Compound  System  Method  Remark  VBM depth below vacuum [eV]
In₃Se₂S  isolated sheet, +1% in-plane biaxial strain  r2SCAN  doubtful  6.3
indium monoselenide  isolated sheet  HSE06@PBE  -  6.4
MoSeTe  isolated sheet, uniaxial ΔL/L_0 = -1.2% along the in-plane direction orthogonal to a shortest lattice vector  PBE  -  5.0
Hf₃S₅Se  isolated sheet, +1.5% in-plane biaxial strain  RPBE  -  6.4
Sb₂SSeI₂  isolated sheet, -1.5% in-plane biaxial strain  PBE+D3  -  6.0
AgP₂BiSe₆  isolated sheet  revPBE+D3(BJ)  doubtful  5.6
InGaSe₂  isolated sheet, +1% in-plane biaxial strain  PBE+D3(BJ)  -  5.6
PtTe2  sheet  PBE  -  4.8
In₃Al₂GaSe₆  isolated sheet, +1.5% in-plane biaxial strain  WC  doubtful  6.1
Bi₄Se₃S₃  isolated sheet  HSE06@PBE  doubtful  5.0
InGaS₂  isolated sheet, uniaxial strain ε_xx = -0.5%, x ∥ shortest lattice vector  PBE  -  6.3
HgZnBr4  sheet, on the lattice of CdZnBr4  PBEsol  -  6.7
PbBrI  isolated sheet  PW91  doubtful  6.4
Ga₂SeS  isolated sheet  PBE0@PBE  doubtful  7.0
In₃Al₂GaSe₄Te₂  isolated sheet, uniaxial Δa/a_0 = +3% at fixed transverse dimensions, with a the shortest lattice vector  PBE+D4  -  5.7
Al₃P₂N  isolated sheet  PBEsol  -  4.8
zirconium nitride bromide  isolated sheet, +1% in-plane biaxial strain  PBEsol  -  6.3
In₂Ga₂Se₃Te  isolated sheet  PBE  doubtful  5.2
BiSbSTe₂  isolated sheet, +1% in-plane biaxial strain  revPBE  -  5.2
magnesium dichloride  isolated sheet  PBEsol  -  8.2
TlGaSeTe  isolated sheet  HSE06  doubtful  4.8
Ga₄Te₂SeS  isolated sheet  PBE  doubtful  5.5
In₂TaNbP₄Br₄  isolated sheet  r2SCAN  doubtful  6.1
germanium monotelluride  isolated sheet  optB88-vdW  -  4.5
platinum(IV) sulfide  isolated sheet, +4% in-plane biaxial strain  PBEsol  -  6.2
hafnium dioxide  isolated sheet  r2SCAN  -  8.3
ScSbSe₂Te  isolated sheet  revPBE  doubtful  4.7
GeSe  sheet, -1.5% biaxial strain in its plane  PBE  -  4.3
Sn₂PtSSe₅  isolated sheet  PBE  doubtful  5.6
BiSbTe₃  isolated sheet, +0.5% in-plane biaxial strain  PBEsol  -  5.2
In₂SeS  isolated sheet, +1.5% in-plane biaxial strain  RPBE  doubtful  6.0
gallium(II) telluride  isolated sheet, +1.5% in-plane biaxial strain  LDA  -  5.5